Calculated properties

Calculations on a Ga atom (neighbours O at 1.87, 1.91, 1.98 and 2.00 Å; H at 1.68 Å; nearest metal Ga at 2.88 Å; 1.68 Å from the defect) at an O vacancy holding one H (charge +1; as H on metal; the missing O was bonded to 2 Ga and 1 Zn; nearest metals Ga at 1.7 Å, Zn at 1.8 Å, Ga at 3.0 Å, Zn at 3.3 Å and Ga at 3.5 Å) in a-GaZnO (Ga:Zn = 2:1) with DFT-r2SCAN (remark: such values missed their lab check; a learned potential made the glass) yield a gallium-71 quadrupolar coupling C_Q of -8.4 MHz and a quadrupolar asymmetry parameter ηQ of 0.72. With HSE06 on r2SCAN geometries, we obtain for a Ga atom (with a share of the trapped electrons; neighbours O at 1.89, 1.91, 2.08 and 2.08 Å; nearest metal In at 2.66 Å; 1.85 Å from the defect) at an O vacancy (charge 0; the missing O was bonded to 1 In and 2 Ga; nearest metals In at 1.8 Å, Ga at 1.8 Å, Ga at 2.7 Å, Ga at 3.0 Å and In at 3.6 Å) in a-InGaO (In:Ga = 2:1) (remark: such values missed their lab check; a learned potential made the glass; the structure isn't a minimum in HSE06; it may ionize in a larger cell) a gallium-71 quadrupolar coupling C_Q of 31.0 MHz and a quadrupolar asymmetry parameter ηQ of 0.44. Calculations on a Ga atom (bonded to 4 O; 3.95 Å from the defect) at an O vacancy holding one H (charge +1; as H on metal; the missing O was bonded to 3 Ga; nearest metals Ga at 1.6 Å, Ga at 1.9 Å, Ga at 2.3 Å, Ga at 3.2 Å and Ga at 3.6 Å) in a-GaZnO (Ga:Zn = 5:1) with LAK on r2SCAN geometries (remark: such values missed their lab check; a learned potential made the glass; includes a lasting rearrangement of the glass) yield a gallium-71 quadrupolar coupling C_Q of -13.5 MHz. With DFT-r2SCAN, we obtain for a Ga atom (bonded to 4 O; to 5 O without the defect; 2.20 Å from the defect) at an O vacancy holding one H (charge -1; as H on metal; the missing O was bonded to 3 Ga; nearest metals Ga at 2.0 Å, Ga at 2.2 Å, Ga at 2.2 Å, Ga at 3.4 Å and In at 3.5 Å) in a-InGaO (In:Ga = 1:5) (remark: such values missed their lab check; a learned potential made the glass; it may ionize in a larger cell; metals trap two of the electrons, and in HSE06 such forms are almost never as stable as charge +1; the sign means little, as η is near 1) a gallium-71 quadrupolar coupling C_Q of 21.6 MHz and a quadrupolar asymmetry parameter ηQ of 0.92. With HSE06 on r2SCAN geometries, we obtain for a Ga atom (bonded to 5 O; 2.55 Å from the defect) at interstitial H (charge +1; as a hydroxyl; nearest metals Zn at 2.5 Å, Ga at 2.6 Å, In at 2.6 Å, Ga at 2.8 Å and Ga at 2.8 Å) in amorphous In-Ga-Zn-O (In:Ga:Zn = 1:4:1) (remark: such values missed their lab check; a learned potential made the glass; includes a lasting rearrangement of the glass) a gallium-71 quadrupolar coupling C_Q of 25.9 MHz. With HSE06 on r2SCAN geometries, we obtain for a Ga atom (bonded to 4 O; 3.65 Å from the defect) at an O vacancy (charge +2; the missing O was bonded to 2 In and 1 Ga; nearest metals Ga at 2.0 Å, In at 2.4 Å, In at 2.4 Å, Zn at 3.1 Å and Ga at 3.3 Å) in amorphous In-Ga-Zn-O (In:Ga:Zn = 2:1:2) (remark: such values missed their lab check; a learned potential made the glass; the sign means little, as η is near 1) a gallium-71 quadrupolar coupling C_Q of 7.7 MHz. With HSE06 on r2SCAN geometries, we obtain for a Ga atom (bonded to 5 O at 1.82 to 2.22 Å) in a-InGaO (In:Ga = 3:1) (defect-free quenched configuration #7) (remark: such values missed their lab check; a learned potential made the glass) a gallium-71 quadrupolar coupling C_Q of 16.6 MHz. Calculations on a Ga atom (bonded to 5 O; 3.78 Å from the defect) at an O vacancy with one H 2.2 Å away (charge -1; as H on metal; the missing O was bonded to 1 Ga and 3 Zn; the metals nearest to the vacant site are Zn at 1.5 Å, Zn at 1.9 Å, Zn at 2.1 Å, Ga at 2.3 Å and Ga at 3.4 Å) in a-GaZnO (Ga:Zn = 1:1) with HSE06 on r2SCAN geometries (remark: such values missed their lab check; a learned potential made the glass; the structure isn't a minimum in HSE06; metals trap two of the electrons) yield a gallium-71 quadrupolar coupling C_Q of -21.4 MHz. With HSE06 on r2SCAN geometries, we obtain for a Ga atom (bonded to 4 O; 2.08 Å from the defect) at an O vacancy with one H 3.9 Å away (charge -1; as H on metal; the missing O was bonded to 1 In, 2 Ga and 1 Zn; the metals nearest to the vacant site are Zn at 1.5 Å, Ga at 1.8 Å, Ga at 2.1 Å, Zn at 2.6 Å and In at 3.6 Å) in amorphous In-Ga-Zn-O (In:Ga:Zn = 2:3:1) (remark: such values missed their lab check; a learned potential made the glass; metals trap two of the electrons, and in HSE06 such forms are almost never as stable as charge +1; the sign means little, as η is near 1) a gallium-71 quadrupolar coupling C_Q of -26.1 MHz. With LAK on r2SCAN geometries, we obtain for a Ga atom (bonded to 4 O; 2.46 Å from the defect) at interstitial H (charge +1; as a hydroxyl; nearest metals Zn at 2.2 Å, Ga at 2.5 Å, Zn at 2.5 Å, Zn at 2.9 Å and Ga at 3.0 Å) in a-GaZnO (Ga:Zn = 1:2) (remark: such values missed their lab check; a learned potential made the glass; the sign means little, as η is near 1) a gallium-71 quadrupolar coupling C_Q of -14.9 MHz. With LAK on r2SCAN geometries, we obtain for a Ga atom (bonded to 5 O; 3.03 Å from the defect) at interstitial H (charge +1; as a hydroxyl; nearest metals Ga at 2.4 Å, Ga at 2.5 Å, Ga at 2.8 Å, Ga at 3.0 Å and Ga at 3.1 Å) in amorphous Ga2O3 (remark: such values missed their lab check; a learned potential made the glass; includes a lasting rearrangement of the glass) a gallium-71 quadrupolar coupling C_Q of -18.6 MHz. With DFT-r2SCAN, we obtain for a Ga atom (with a share of the trapped electrons; neighbours O at 1.86, 1.90 and 1.92 Å; nearest metal Ga at 2.55 Å; 1.46 Å from the defect) at an O vacancy (charge 0; the missing O was bonded to 2 Ga and 1 Zn; nearest metals Ga at 1.5 Å, Ga at 1.5 Å, Zn at 2.1 Å, Zn at 3.0 Å and Zn at 3.4 Å) in amorphous Ga-Zn oxide (Ga:Zn = 1:5) (remark: such values missed their lab check; a learned potential made the glass; the sign means little, as η is near 1) a gallium-71 quadrupolar coupling C_Q of 16.8 MHz and a quadrupolar asymmetry parameter ηQ of 1. Calculations on a Ga atom (bonded to 4 O; 3.85 Å from the defect) at interstitial H (charge -1; as a hydroxyl; nearest metals In at 2.5 Å, Zn at 2.6 Å, In at 2.7 Å, In at 2.7 Å and Zn at 2.8 Å) in amorphous In-Ga-Zn-O (In:Ga:Zn = 1:2:1) with LAK on r2SCAN geometries (remark: such values missed their lab check; a learned potential made the glass; it may ionize in a larger cell; metals trap two of the electrons, and in HSE06 such forms are almost never as stable as charge +1; includes a lasting rearrangement of the glass) yield a gallium-71 quadrupolar coupling C_Q of 22.4 MHz. With LAK on r2SCAN geometries, we obtain for a Ga atom (bonded to 4 O; 3.25 Å from the defect) at an O vacancy (charge +2; the missing O was bonded to 1 In and 2 Ga; nearest metals Ga at 2.0 Å, Ga at 2.1 Å, In at 2.2 Å, Ga at 3.3 Å and Ga at 3.5 Å) in a-InGaO (In:Ga = 1:2) (remark: such values missed their lab check; a learned potential made the glass) a gallium-71 quadrupolar coupling C_Q of 15.8 MHz. With DFT-r2SCAN, we obtain for a Ga atom (bonded to 4 O at 1.84 to 1.94 Å) in amorphous In-Ga-Zn oxide (In:Ga:Zn = 3:2:1) (defect-free, quenched sample 3) (remark: such values missed their lab check; a learned potential made the glass) a gallium-71 quadrupolar coupling C_Q of 13.3 MHz and a quadrupolar asymmetry parameter ηQ of 0.68. With DFT-r2SCAN, we obtain for a Ga atom (bonded to 5 O; 3.59 Å from the defect) at an O vacancy holding one H (charge -1; as H on metal; the missing O was bonded to 2 In and 1 Zn; nearest metals In at 1.8 Å, In at 1.9 Å, Zn at 2.2 Å, Ga at 2.8 Å and Ga at 3.0 Å) in amorphous InGaZnO4 (remark: such values missed their lab check; a learned potential made the glass; the structure isn't a minimum in HSE06; it may ionize in a larger cell; metals trap two of the electrons, and in HSE06 such forms are almost never as stable as charge +1; the sign means little, as η is near 1) a gallium-71 quadrupolar coupling C_Q of 17.2 MHz and a quadrupolar asymmetry parameter ηQ of 0.98.